r²SCAN gives scheelite-type CaSeO4 (calculated at 300 K) a phonon frequency below which 50% of the heat is carried for a grain size of 100 nm of 96 cm^-1 and a phonon frequency below which 90% of the heat is carried for a grain size of 100 nm of 210 cm^-1.

r²SCAN gives CuAsO2 (C2, no. 5) a max. EO coefficient rij of 1.97 pm/V, a max. electro-optic FOM (n³r) of 22.3 pm/V and a highest n³r normalized by the relative permittivity in the field direction of 2.55 pm/V.

r²SCAN+rVV10 and r²SCAN gives Ba4OCl6 (P63mc, no. 186) a Raman shift of the strongest line of 190 cm^-1, an area % of the strongest Raman peak of 18, a scattering efficiency of the most intense Raman band of 31 ×10⁻⁹ per cm per sr, a total Raman scattering efficiency of 170 ×10⁻⁹ per cm per sr and an average high-frequency dielectric constant ε∞ of 3.00.

r²SCAN + spin-orbit coupling gives electrons as charge carriers in La2OS2 (P21/c, no. 14) a Seebeck coefficient S at T = 300 K and doping concentration 1e+18 cm⁻³ of -655 μV K⁻¹, a Seebeck coefficient S at T = 300 K and doping concentration 1e+19 cm⁻³ of -457 μV K⁻¹, a Seebeck coefficient S at T = 300 K and doping concentration 1e+20 cm⁻³ of -265 μV K⁻¹ and a Seebeck coefficient S at T = 300 K and doping concentration 1e+21 cm⁻³ of -101 μV K⁻¹.